Calculated properties

SrFeIrO5 (space group P-1) by r2SCAN+U => ⟨ω$_{ph}$⟩ 346 1/cm, first-moment Debye temperature 665 K, largest gap in the vibrational density of states (VDOS) 0 1/cm, zero-point energy (ZPE) 64.4 meV atom⁻¹, specific isochoric heat capacity c$_v$ at T = 298 K 0.371 J g⁻¹ K⁻¹
monoclinic SnZrF$_6$ (space group P2/c) by r2SCAN+rVV10 => average phonon frequency of the Zr atoms 245 1/cm, average phonon frequency of the Sn atoms 113 1/cm, average phonon frequency of the F atoms 286 1/cm
rhombohedral MoSc$_6$O$_{12}$ (space group R$\bar{3}$) by r2SCAN => average phonon frequency of the Sc atoms 272 1/cm, average phonon frequency of the Mo atoms 252 1/cm, average phonon frequency of the O atoms 435 1/cm
rhombohedral platinum disulfide (space group R$\bar{3}$m) by r2SCAN+rVV10 => average phonon frequency of the Pt atoms 154 1/cm, average phonon frequency of the S atoms 302 1/cm
cubic Ba$_4$NaSb$_3$O$_{12}$ (space group Im$\bar{3}$m) by r2SCAN => average phonon frequency of the Na atoms 253 1/cm, average phonon frequency of the Ba atoms 104 1/cm, average phonon frequency of the Sb atoms 231 1/cm, average phonon frequency of the O atoms 386 1/cm
PbSb2O6 (space group P-31m) by r2SCAN => average phonon frequency of the Pb atoms 67 1/cm, average phonon frequency of the Sb atoms 235 1/cm, average phonon frequency of the O atoms 451 1/cm
PrIr2Ge2 (space group P4/nmm) by r2SCAN => average phonon frequency of the Pr atoms 103 1/cm, average phonon frequency of the Ir atoms 118 1/cm, average phonon frequency of the Ge atoms 194 1/cm
Ag4MnGe2S7 (space group Cc) by r2SCAN => average phonon frequency of the Ag atoms 67 1/cm, average phonon frequency of the Mn atoms 152 1/cm, average phonon frequency of the Ge atoms 201 1/cm, average phonon frequency of the S atoms 250 1/cm
KGaP4O12 (space group C2/m) by r2SCAN => average phonon frequency of the K atoms 107 1/cm, average phonon frequency of the Ga atoms 234 1/cm, average phonon frequency of the P atoms 645 1/cm, average phonon frequency of the O atoms 537 1/cm
orthorhombic tricopper silicide (space group Pmmn) by r2SCAN => average phonon frequency of the Cu atoms 160 1/cm, average phonon frequency of the Si atoms 261 1/cm
monoclinic La$_2$N$_2$S (space group C2/c) by r2SCAN => average phonon frequency of the La atoms 125 1/cm, average phonon frequency of the N atoms 466 1/cm, average phonon frequency of the S atoms 213 1/cm
orthorhombic CdHg$_3$Se$_4$ (space group Pmn2$_1$) by r2SCAN+rVV10 => ⟨ω$_{ph}$⟩ 106 1/cm, first-moment Debye temperature 204 K, largest gap in the vibrational density of states (VDOS) 33 1/cm, zero-point energy (ZPE) 19.8 meV atom⁻¹, specific isochoric heat capacity c$_v$ at T = 298 K 0.188 J g⁻¹ K⁻¹
tetragonal potassium tetraperoxovanadate (space group I$\bar{4}$2m) by r2SCAN => average phonon frequency of the K atoms 125 1/cm, average phonon frequency of the V atoms 391 1/cm, average phonon frequency of the O atoms 406 1/cm
triclinic MnVO$_5$P (space group P$\bar{1}$) by r2SCAN+U => average phonon frequency of the Mn atoms 193 1/cm, average phonon frequency of the V atoms 291 1/cm, average phonon frequency of the P atoms 640 1/cm, average phonon frequency of the O atoms 504 1/cm
hexagonal barium oxide (space group P6$_3$/mmc) by r2SCAN => average phonon frequency of the Ba atoms 97 1/cm, average phonon frequency of the O atoms 234 1/cm
tetragonal WOI$_3$ (space group P4$_2$/mnm) by r2SCAN+U+rVV10 => ⟨ω$_{ph}$⟩ 172 1/cm, first-moment Debye temperature 330 K, largest gap in the vibrational density of states (VDOS) 112 1/cm, zero-point energy (ZPE) 32.0 meV atom⁻¹, specific isochoric heat capacity c$_v$ at T = 298 K 0.197 J g⁻¹ K⁻¹
trigonal Lu$_2$CAt$_2$ (space group P$\bar{3}$m1) by r2SCAN+rVV10 => ⟨ω$_{ph}$⟩ 148 1/cm, first-moment Debye temperature 283 K, largest gap in the vibrational density of states (VDOS) 97 1/cm, zero-point energy (ZPE) 27.5 meV atom⁻¹, specific isochoric heat capacity c$_v$ at T = 298 K 0.150 J g⁻¹ K⁻¹
monoclinic NaCuSO$_4$F (space group C2/c) by r2SCAN => average phonon frequency of the Na atoms 149 1/cm, average phonon frequency of the Cu atoms 205 1/cm, average phonon frequency of the S atoms 673 1/cm, average phonon frequency of the O atoms 506 1/cm, average phonon frequency of the F atoms 324 1/cm
Tl$_2$Ti(IO$_3$)$_6$ (space group R$\bar{3}$) by r2SCAN => average phonon frequency of the Tl atoms 43 1/cm, average phonon frequency of the Ti atoms 300 1/cm, average phonon frequency of the I atoms 190 1/cm, average phonon frequency of the O atoms 397 1/cm
Tutton salt Tl$_2$Ni(SO$_4$)$_2$·6H$_2$O by r2SCAN+U => average phonon frequency of the Tl atoms 41 1/cm, average phonon frequency of the Ni atoms 213 1/cm, average phonon frequency of the H atoms 1709 1/cm, average phonon frequency of the S atoms 662 1/cm, average phonon frequency of the O atoms 452 1/cm
CuCoAlO4 (space group P4122) by r2SCAN+U => average phonon frequency of the Cu atoms 264 1/cm, average phonon frequency of the Co atoms 223 1/cm, average phonon frequency of the Al atoms 413 1/cm, average phonon frequency of the O atoms 481 1/cm
monoclinic RhCoSr$_2$O$_6$ (space group C2/m) by r2SCAN+U => ⟨ω$_{ph}$⟩ 300 1/cm, first-moment Debye temperature 575 K, largest gap in the vibrational density of states (VDOS) 33 1/cm, zero-point energy (ZPE) 55.7 meV atom⁻¹, specific isochoric heat capacity c$_v$ at T = 298 K 0.473 J g⁻¹ K⁻¹
monoclinic Pb$_3$Rb$_2$I$_8$ (space group C2/m) by r2SCAN+rVV10 => average phonon frequency of the Rb atoms 65 1/cm, average phonon frequency of the Pb atoms 59 1/cm, average phonon frequency of the I atoms 61 1/cm
tetragonal Ga$_2$GeTe (space group I$\bar{4}$2d) by r2SCAN+rVV10 => average phonon frequency of the Ga atoms 158 1/cm, average phonon frequency of the Ge atoms 184 1/cm, average phonon frequency of the Te atoms 113 1/cm
monoclinic SnS$_2$O$_6$F$_2$ (space group P2$_1$/c) by r2SCAN+rVV10 => average phonon frequency of the Sn atoms 96 1/cm, average phonon frequency of the S atoms 678 1/cm, average phonon frequency of the O atoms 503 1/cm, average phonon frequency of the F atoms 339 1/cm
tetragonal PdFeO$_4$ (space group I4$_1$md) by r2SCAN+U => average phonon frequency of the Fe atoms 267 1/cm, average phonon frequency of the Pd atoms 254 1/cm, average phonon frequency of the O atoms 428 1/cm
orthorhombic cadmium pyroniobate (space group Ima2) by r2SCAN => average phonon frequency of the Cd atoms 98 1/cm, average phonon frequency of the Nb atoms 239 1/cm, average phonon frequency of the O atoms 398 1/cm
rhombohedral lithium hexafluoroarsenate (space group R$\bar{3}$) by r2SCAN => average phonon frequency of the Li atoms 305 1/cm, average phonon frequency of the As atoms 354 1/cm, average phonon frequency of the F atoms 356 1/cm
Pd2In (space group Pnma) by r2SCAN => average phonon frequency of the Pd atoms 121 1/cm, average phonon frequency of the In atoms 130 1/cm
orthorhombic FeLa$_3$O$_7$ (space group Cmcm) by r2SCAN+U => average phonon frequency of the La atoms 127 1/cm, average phonon frequency of the Fe atoms 285 1/cm, average phonon frequency of the O atoms 355 1/cm
monoclinic NbFeCa$_2$O$_6$ (space group P2$_1$/c) by r2SCAN+U => average phonon frequency of the Ca atoms 208 1/cm, average phonon frequency of the Fe atoms 244 1/cm, average phonon frequency of the Nb atoms 252 1/cm, average phonon frequency of the O atoms 409 1/cm
trigonal RuCoBaO$_6$ (space group P312) by r2SCAN+U => average phonon frequency of the Ba atoms 87 1/cm, average phonon frequency of the Co atoms 333 1/cm, average phonon frequency of the Ru atoms 271 1/cm, average phonon frequency of the O atoms 445 1/cm